C₆H₈N₂O₂ in #14, under an applied pressure of 4 GPa / r2SCAN+D3(BJ) / lowest zone-center optical phonon frequency (negative if imaginary): 75.30 1/cm